Simulation summary

Task: estimate the r²SCAN+rVV10 result for amorphous In0.37Zn0.34Sn0.29O1.475 (remark: a learned potential made the glass).
Answer: mass density ρm 6.481 g/cm³, E-modulus 115 GPa, average cation coordination 5.29, average nearest-neighbor bond length 2.088 Å and per-atom formation energy -1.72 eV per atom

Q: What does r²SCAN+rVV10 give for amorphous SnO2-In2O3-GeO2-SiO2 (29.2 mol% GeO2, 17 mol% In2O3 and 15.2 mol% SiO2, balance SnO2) (remark: a learned potential made the glass)?
A: The mass density ρm is 5.547 g/cm³, the E-modulus is 99.4 GPa, the average cation coordination is 5.17, the average nearest-neighbor bond length is 1.992 Å and the per-atom formation energy is -1.90 eV per atom.

Task: estimate the r²SCAN+rVV10 result for amorphous Nb2O5-doped HfO2 (2.6 mol% Nb2O5) (remark: a learned potential made the glass).
Answer: mass density ρm 9.376 g/cm³, E-modulus 163 GPa, average cation coordination 6.58, average nearest-neighbor bond length 2.110 Å and per-atom formation energy -3.69 eV per atom

Q: What does r²SCAN+rVV10 give for amorphous SnO2-In2O3-SiO2 (32.7 mol% SiO2 and 21.2 mol% In2O3, balance SnO2) (remark: a learned potential made the glass)?
A: The mass density ρm is 5.572 g/cm³, the E-modulus is 104 GPa, the average cation coordination is 5.23, the average nearest-neighbor bond length is 2.006 Å and the per-atom formation energy is -2.08 eV per atom.

Task: estimate the a learned potential result for amorphous As15Ga6Se79.
Answer: ρ_mass 4.239 g/cm³, number density of atoms 32.81 atoms/nm³ and MCN 2.295

Task: estimate the r²SCAN result for amorphous Ti64Ni36 (remark: a learned potential made the glass).
Answer: mass density ρm 5.900 g/cm³, average coordination number Z 12.4, average nearest-neighbor bond length 2.749 Å and per-atom formation energy -0.202 eV per atom

Task: estimate the r²SCAN+rVV10 result for amorphous Ge42Se34Ga19Ag5 (remark: a learned potential made the glass).
Answer: mass density ρm 5.258 g/cm³, E-modulus 54.4 GPa, average coordination number Z 3.71, average nearest-neighbor bond length 2.517 Å and per-atom formation energy -0.122 eV per atom

Task: estimate the r²SCAN+rVV10 result for amorphous Si0.76Mg0.24O0.92N0.56 (remark: a learned potential made the glass).
Answer: mass density ρm 2.793 g/cm³, E-modulus 139 GPa, average cation coordination 4.21, average nearest-neighbor bond length 1.794 Å and per-atom formation energy -2.20 eV per atom